orthorhombic AlBO₅Zn₂ (space group Pbam, no. 55)
functional: r2SCAN meta-GGA
shear modulus: 79 GPa
Young's modulus: 207 GPa

monoclinic Ba₂CaLi₄N₆Si₂ (space group C2/m, no. 12)
functional: r2SCAN meta-GGA
energy of formation: -1.0 eV per atom

monoclinic GaGdIn₆Se₂₀ (space group P2₁, no. 4)
functional: r²SCAN+rVV10
remark: the magnetic order is undecided
net moment: 0.2 μB per atom

tetragonal CaN₄ (space group I4₁/amd, no. 141)
functional: r²SCAN+rVV10
density: 2.14 g/cm³
energy above competing phases: 76 meV/atom
cohesive energy: 4.65 eV/atom
states at Fermi level: 0.40 per eV per atom